DFT results

Q: What does r2SCAN+rVV10 give for KSc$_3$O$_5$(201) [C2/m, monoclinic]?
A: The γ$_{surf}$ is 0.89 J m-2.

Q: What does r2SCAN+rVV10 give for K$_7$AsTeS(0001) [P6$_3$mc, hexagonal]?
A: The γ$_{surf}$ is 0.22 J m-2.